As2Se3 (space group C2/m), zirconium incorporated on the arsenic sublattice (Zr_{As}), 4i Wyckoff site, 6 Se neighbours, mean distance 2.68 Å by HSE06 => shortest Zr–Se bond length, q = +1 2.61 Å, off-centre displacement of the Zr atom at charge +1 0.11 Å, shortest Zr–Se bond length, q = -1 2.57 Å, off-centre displacement of the Zr atom at charge -1 0.15 Å
cadmoselite (CdSe), zirconium incorporated on the cadmium sublattice (Zr_{Cd}) by r2SCAN+rVV10 => shortest Zr–Se bond length, q = +1 2.61 Å, off-centre displacement of the Zr atom at charge +1 0.06 Å
zinc-blende ZnSe (space group F-43m), Zr on Zn's site by DD-RSH-CAM => shortest Zr–Se bond length, q = +2 2.53 Å, off-centre displacement of the Zr atom at charge +2 0.09 Å, shortest Zr–Se bond length, q = +1 2.58 Å, off-centre displacement of the Zr atom at charge +1 0.08 Å, shortest Zr–Se bond length, q = 0 2.59 Å, off-centre displacement of the Zr atom at charge 0 0.01 Å